First-principles data

## clean TiC(100) surface, ordered monolayer of the phosphonic acid C12H27O3P (R-PO(OH)2 → RPO3H* + ½ H2, R = dodecyl), 4.29 × 10¹⁴ molecules/cm², 2 per cell
optB88-vdW on rev-vdW-DF2 geometries results
remark: this kind of calculation missed its lab check; such changes were mostly too negative; noisy by about 0.05 eV
change in work function on coating: -0.25 eV

## adsorbate-free α-Al$_{2}$O$_{3}$(0001), ordered monolayer of the phosphonic acid C6H2F5O3P (R-PO(OH)2 → RPO3H* + H*, R = pentafluorophenyl, H* on a surface anion), 2.56 × 10¹⁴ molecules/cm², 1 per cell
BEEF-vdW on rev-vdW-DF2 geometries results
remark: this kind of calculation missed its lab check; such changes were mostly too negative; protons moved, so the layer isn't quite the equation's product; includes a rearrangement of the surface
change in work function on coating (the step in the vacuum level, with no band bending): 1.27 eV